Simulation summary

Within LAK with a full core hole on r2SCAN geometries, an O atom (of a hydroxyl; neighbours In at 2.01 Å (which has 5 O), In at 2.16 Å (6 O), In at 2.49 Å (5 O); H at 1.043 Å; 1.04 Å from the defect) at interstitial H (charge +1; as a hydroxyl; nearest metals In at 2.5 Å, In at 2.6 Å, In at 2.6 Å, In at 2.7 Å and In at 3.2 Å) in amorphous In-Ga-Zn-O (In:Ga:Zn = 10:1:1) (1 eV line broadening, absolute energy scale set by the measured peak of ZnO) (remark: not checked against measurements; a learned potential made the glass) is found to have an O K-edge XANES peak height (absolute cross section, peak 1 of 2) of 0.55 Mb and a σ_abs at O K-edge peak 2 of 2 of 1.21 Mb.
Within B3LYP-D4/C-PCM, INT1 for F⁻-mediated Si–N bond cleavage in SiF3–NHSiF3 (silicon nitride cluster model) in water (3 further explicit waters, etchant at 1 mol/L, associative path; at this point: adduct) is found to have a Si–N distance to the leaving group of 1.733 Å.
the reaction Mo(NH2)(PF3)* → Mo(PF3)* + NH2* on Mo/N-terminated β-Mo2N(001) was studied in rev-vdW-DF2 (remark: this method missed its lab check; only an estimate, as no saddle converged; the top lies below the separated reactants or products), where its intrinsic activation energy of the surface step, from the adsorbed reactant equals 0.26 eV.
the prereaction complex for gas-phase formation of Ti(CH3O)2F2 and HF from Ti(CH3O)F3 and CH3OH by protonolysis (singlet spin state) was studied in PW6B95-D3(BJ)//ωB97X-D3(BJ) (remark: not checked against measurements), where its ΔH(298 K) relative to separated reactants equals -46.9 kJ/mol.